{"formula": "Si-Si bond cleavage in Si(OH)2F-SiH3 (a cluster model of silicon) by F⁻ in aqueous solution", "case": "3 further explicit waters, etchant at 1 mol/L, associative path", "xc": "ωB97M-V/C-PCM//B3LYP-D4", "remark": "this method missed its lab check", "Gibbs free energy barrier at 25 °C (largest rise from the reactants or any preceding minimum) [kJ/mol]": 45.5, "log10(k_Eyring/s⁻¹) per bond at 25 °C with 1 mol/L etchant": 4.8}
{"formula": "H3PO4-aided reaction of liquid water with Si(SiH3)3-Br (a cluster model of silicon after a halogen etch) that breaks the Si-Br bond", "case": "3 further explicit waters, etchant at 1 mol/L, associative path", "xc": "r2SCAN-D4/SMD//B3LYP-D4", "remark": "this method missed its lab check; rough, as its top isn't a saddle", "Gibbs free energy barrier at 25 °C (largest rise from the reactants or any preceding minimum) [kJ/mol]": 42.1, "log10(k_Eyring/s⁻¹) per bond at 25 °C with 1 mol/L etchant": 5.4}
{"formula": "HF-induced splitting of Ge(OH)2F-OGe(OH)3 (GeO2 model cluster) at its Ge–O bond under aqueous conditions", "case": "3 further explicit waters, etchant at 1 mol/L, an alternative to the lowest path found, associative path", "xc": "ωB97M-V/SMD//B3LYP-D4", "remark": "this method missed its lab check", "Gibbs free energy barrier at 25 °C (largest rise from the reactants or any preceding minimum) [kJ/mol]": 24.9}
{"formula": "aqueous cleavage of the Si-Si bond of SiH2(OH)-SiH2CH3 (a cluster model of carbon-doped silicon) by HF", "case": "3 further explicit waters, etchant at 1 mol/L, associative path", "xc": "r2SCAN-D4/SMD//B3LYP-D4", "remark": "this method missed its lab check", "Gibbs free energy barrier at 25 °C (largest rise from the reactants or any preceding minimum) [kJ/mol]": 97.3, "log10(k_Eyring/s⁻¹) per bond at 25 °C with 1 mol/L etchant": -4.3}
{"formula": "breaking of the Si-N bond by HF2⁻(aq) in SiN_x modeled as the cluster Si(NHSiH3)2(NH2)-NH2", "case": "3 further explicit waters, etchant at 1 mol/L, an alternative to the lowest path found, associative path", "xc": "ωB97M-V/C-PCM//B3LYP-D4", "remark": "this method missed its lab check; ωB97M-V's Si-N barriers are far below those from measured etch rates", "Gibbs free energy barrier at 25 °C (largest rise from the reactants or any preceding minimum) [kJ/mol]": 55.2}
{"formula": "the aqueous cleavage of the Si-F bond of Si(SiH3)3-F (a cluster model of silicon after a halogen's etch) by H3PO4", "case": "3 further explicit waters, etchant at 1 mol/L, associative path", "xc": "ωB97M-V/SMD//B3LYP-D4", "remark": "this method missed its lab check", "Gibbs free energy barrier at 25 °C (largest rise from the reactants or any preceding minimum) [kJ/mol]": 61.3, "log10(k_Eyring/s⁻¹) per bond at 25 °C with 1 mol/L etchant": 2.0, "log10 k_Eyring (second order, per bond, k in L mol⁻¹ s⁻¹, dilute limit, 25 °C)": 2.0}
{"formula": "cleavage of the Ge–H bond in the germanium cluster model GeH(GeH3)(OH)–H by HF in aqueous solution", "case": "3 further explicit waters, etchant at 1 mol/L, direct path with no adduct", "xc": "ωB97M-V/SMD//B3LYP-D4", "remark": "this method missed its lab check; ωB97M-V's barriers for Ge and SiGe are far above those from measured etch rates", "Gibbs free energy barrier at 25 °C (largest rise from the reactants or any preceding minimum) [kJ/mol]": 124.6, "log10(k_Eyring/s⁻¹) per bond at 25 °C with 1 mol/L etchant": -9.0, "log10 k_Eyring (second order, per bond, k in L mol⁻¹ s⁻¹, dilute limit, 25 °C)": -9.0}
{"formula": "aqueous-phase acidic hydrolysis of the silicon–nitrogen bond by H3O⁺ in silicon nitride modeled as the Si(OH)3-NH2 cluster", "case": "no further explicit waters, etchant at 1 mol/L, associative path", "xc": "r2SCAN-D4/SMD//B3LYP-D4", "remark": "this method missed its lab check; with so few waters the separated reactants lie too high, so the etchant seems too reactive; ωB97M-V's Si-N barriers are far below those from measured etch rates", "Gibbs free energy barrier at 25 °C (largest rise from the reactants or any preceding minimum) [kJ/mol]": 73.2, "log10(k_Eyring/s⁻¹) per bond at 25 °C with 1 mol/L etchant": 0.0}
{"formula": "the aqueous cleavage of the Si-N bond of Si(NH2)2(OH)-NHSiH3 (a cluster model of silicon nitride) by H2F3⁻", "case": "3 further explicit waters, etchant at 1 mol/L, associative path", "xc": "r2SCAN-D4/SMD//B3LYP-D4", "remark": "this method missed its lab check; probably overstates the barrier, as another protonated group would leave first; ωB97M-V's Si-N barriers are far below those from measured etch rates", "Gibbs free energy barrier at 25 °C (largest rise from the reactants or any preceding minimum) [kJ/mol]": 42.6, "log10(k_Eyring/s⁻¹) per bond at 25 °C with 1 mol/L etchant": 5.3}
{"formula": "reaction of SiF3–OSiF3 (model compound for SiO2) with HF and the H3O⁺ ion that cleaves the Si–O linkage in water", "case": "3 further explicit waters, etchant at 1 mol/L, its parts already together, associative path", "xc": "ωB97M-V/C-PCM//B3LYP-D4", "remark": "this method missed its lab check; rough, as its top isn't a saddle", "Gibbs free energy barrier at 25 °C (largest rise from the reactants or any preceding minimum) [kJ/mol]": 68.6, "log10(k_Eyring/s⁻¹) per bond at 25 °C with 1 mol/L pre-associated etchant": 0.8}
{"formula": "HF-aided reaction of Si(NHSiH3)3-NH2 (SiN cluster model) with liquid water to break the Si-N bond", "case": "3 further explicit waters, etchant at 1 mol/L, associative path", "xc": "ωB97M-V/C-PCM//B3LYP-D4", "remark": "this method missed its lab check; ωB97M-V's Si-N barriers are far below those from measured etch rates", "maximum Gibbs energy rise from the reactants or any on- or off-path minimum to a later transition state at 25 °C [kJ/mol]": 79.0, "log10(k_Eyring/s⁻¹) per bond at 25 °C with 1 mol/L etchant": -1.1}
{"formula": "Si-Si bond cleavage in SiH(SiH3)2-SiH3 (a cluster model of silicon) by HCl in aqueous solution", "case": "3 further explicit waters, etchant at 1 mol/L, its parts already together, direct path with no adduct", "xc": "LC-ωPBE-D3(BJ)/SMD//B3LYP-D4", "remark": "this method missed its lab check", "Gibbs free energy barrier at 25 °C (largest rise from the reactants or any preceding minimum) [kJ/mol]": 146.7, "log10(k_Eyring/s⁻¹) per bond at 25 °C with 1 mol/L pre-associated etchant": -12.9}
{"formula": "Si–Si hydrolysis of Si(SiH3)(OH)2-SiH3 (silicon cluster model, aqueous, NH3-assisted)", "case": "3 further explicit waters, etchant at 1 mol/L, associative path", "xc": "ωB97M-V/SMD//B3LYP-D4", "remark": "this method missed its lab check", "Gibbs free energy barrier at 25 °C (largest rise from the reactants or any preceding minimum) [kJ/mol]": 51.8, "log10(k_Eyring/s⁻¹) per bond at 25 °C with 1 mol/L etchant": 3.7, "log10 k_Eyring (second order, per bond, k in L mol⁻¹ s⁻¹, dilute limit, 25 °C)": 3.7}
{"formula": "HCl-induced splitting of Zr(OH)2F-OZr(OH)3 (ZrO2 model cluster) at its Zr–O bond under aqueous conditions", "case": "3 further explicit waters, etchant at 1 mol/L, its parts already together, a path on which the metal first binds the new group", "xc": "LC-ωPBE-D3(BJ)/SMD//B3LYP-D4", "remark": "this method missed its lab check; the metal has fewer neighbors than in many solids, so may react far more easily than its film; the metal may hold too few waters; ωB97M-V's barriers on metals are below measured ones; forms with a further bridge, which can be much lower, were left out", "Gibbs free energy barrier at 25 °C (largest rise from the reactants or any preceding minimum) [kJ/mol]": 52.8, "log10(k_Eyring/s⁻¹) per bond at 25 °C with 1 mol/L pre-associated etchant": 3.5}
{"formula": "HBr-induced splitting of In(OH)2(H2O)-PH2 (InP model cluster) at its In–P bond under aqueous conditions", "case": "3 further explicit waters, etchant at 1 mol/L, its parts already together, a path on which the metal first binds the new group", "xc": "PBE0-D3(BJ)/SMD//B3LYP-D4", "remark": "this method missed its lab check; a lower path may exist; the metal has fewer neighbors than in many solids, so may react far more easily than its film; the metal may hold too few waters; ωB97M-V's barriers on metals are below measured ones", "Gibbs free energy barrier at 25 °C (largest rise from the reactants or any preceding minimum) [kJ/mol]": 130.4, "log10(k_Eyring/s⁻¹) per bond at 25 °C with 1 mol/L pre-associated etchant": -10.1}
{"formula": "Si–H bond cleavage by water, assisted by aqueous HF, in SiH(SiH3)2-H (a cluster model of Si)", "case": "3 further explicit waters, etchant at 1 mol/L, an alternative to the lowest path found, direct path with no adduct", "xc": "r2SCAN-D4/SMD//B3LYP-D4", "remark": "this method missed its lab check", "Gibbs free energy barrier at 25 °C (largest rise from the reactants or any preceding minimum) [kJ/mol]": 120.0}
{"formula": "the aqueous cleavage of the Si-O bond of SiF3-OSi(OH)2F (a cluster model of SiO2) by acid hydrolysis with H3O⁺", "case": "3 further explicit waters, etchant at 1 mol/L, associative path", "xc": "LC-ωPBE-D3(BJ)/SMD//B3LYP-D4", "remark": "this method missed its lab check; probably too high, as the hydronium must stay beside the bond", "Gibbs free energy barrier at 25 °C (largest rise from the reactants or any preceding minimum) [kJ/mol]": 72.4, "log10(k_Eyring/s⁻¹) per bond at 25 °C with 1 mol/L etchant": 0.1}
{"formula": "aqueous cleavage of the Si-O bond of Si(OH)2-O in the ring Si(OH)2O(SiH2O)4 (a cluster model of SiO2) by HF with H3O⁺", "case": "3 further explicit waters, etchant at 1 mol/L, its parts already together, an alternative to the lowest path found, associative path", "xc": "PBE0-D3(BJ)/SMD//B3LYP-D4", "remark": "this method missed its lab check", "Gibbs free energy barrier at 25 °C (largest rise from the reactants or any preceding minimum) [kJ/mol]": 69.3}
{"formula": "HF-induced splitting of Ga(OH)2(H2O)-NH2 (GaN model cluster) at its Ga–N bond under aqueous conditions", "case": "3 further explicit waters, etchant at 1 mol/L, a path on which the metal first binds the new group", "xc": "r2SCAN-D4/SMD//B3LYP-D4", "remark": "this method missed its lab check; the metal has fewer neighbors than in many solids, so may react far more easily than its film; the metal may hold too few waters; ωB97M-V's barriers on metals are below measured ones", "Gibbs free energy barrier at 25 °C (largest rise from the reactants or any preceding minimum) [kJ/mol]": 38.3, "log10(k_Eyring/s⁻¹) per bond at 25 °C with 1 mol/L etchant": 6.1}
{"formula": "aqueous reaction of water with the GaSb model cluster GaCl2(H2O)-SbH2 that breaks the Ga–Sb bond", "case": "3 further explicit waters, in pure water, hydrolysis", "xc": "LC-ωPBE-D3(BJ)/SMD//B3LYP-D4", "remark": "this method missed its lab check; the metal has fewer neighbors than in many solids, so may react far more easily than its film; the metal may hold too few waters; ωB97M-V's barriers on metals are below measured ones", "Gibbs free energy barrier at 25 °C (largest rise from the reactants or any preceding minimum) [kJ/mol]": 78.0, "common logarithm of the transition-state theory (TST) rate per bond per second in pure water at 25 °C": -0.9}
{"formula": "Si–N bond-breaking step in wet etching of silicon nitride by aqueous HF in the presence of H3O⁺ (Si(OH)-NH at one corner of a Si4(NH)6 cage cluster, H at the others)", "case": "3 further explicit waters, etchant at 1 mol/L, its parts already together, an alternative to the lowest path found, associative path", "xc": "PBE0-D3(BJ)/SMD//B3LYP-D4", "remark": "this method missed its lab check; ωB97M-V's Si-N barriers are far below those from measured etch rates", "Gibbs free energy barrier at 25 °C (largest rise from the reactants or any preceding minimum) [kJ/mol]": 23.9}
{"formula": "aqueous-phase Si–H bond breaking induced by OH⁻ in the Si(GeH3)(SiH3)(OH)–H cluster representing SiGe", "case": "3 further explicit waters, etchant at 1 mol/L, associative path", "xc": "LC-ωPBE-D3(BJ)/SMD//B3LYP-D4", "remark": "this method missed its lab check", "Gibbs free energy barrier at 25 °C (largest rise from the reactants or any preceding minimum) [kJ/mol]": 54.8, "log10(k_Eyring/s⁻¹) per bond at 25 °C with 1 mol/L etchant": 3.2}
{"formula": "aqueous reaction of water with the TiO2 model cluster Ti(OH)3-OTi(OH)3 that breaks the Ti–O bond", "case": "3 further explicit waters, in pure water, hydrolysis", "xc": "r2SCAN-D4/SMD//B3LYP-D4", "remark": "this method missed its lab check; the metal has fewer neighbors than in many solids, so may react far more easily than its film; the metal may hold too few waters; ωB97M-V's barriers on metals are below measured ones; forms with a further bridge, which can be much lower, were left out", "Gibbs free energy barrier at 25 °C (largest rise from the reactants or any preceding minimum) [kJ/mol]": 45.5, "common logarithm of the transition-state theory (TST) rate per bond per second in pure water at 25 °C": 4.8}
{"formula": "the aqueous cleavage of the Si-O bond of Si(OSiH3)2(OH)-OSiH3 (a cluster model of SiO2) by NH2O⁻", "case": "3 further explicit waters, etchant at 1 mol/L, associative path", "xc": "r2SCAN-D4/SMD//B3LYP-D4", "remark": "this method missed its lab check; B3LYP-D4 and ωB97M-V disagree, so the saddle may be misplaced; a lower path may exist", "Gibbs free energy barrier at 25 °C (largest rise from the reactants or any preceding minimum) [kJ/mol]": 64.8, "log10(k_Eyring/s⁻¹) per bond at 25 °C with 1 mol/L etchant": 1.4}